At the HSE06 hybrid DFT level, ordered Hg<sub>0.25</sub>Cd<sub>0.75</sub>S<sub>0.75</sub>Te<sub>0.25</sub> (P3m1) shows a computed smallest direct gap of 0.271 eV. Experiment gives Ta2O5 (phase not stated) at ambient pressure a band gap of 4.0 eV (approximate). According to HSE06 hybrid DFT, Ta<sub>2</sub>O<sub>5</sub> (C2/m) (at 6 GPa) has a computed band gap of 3.57 eV.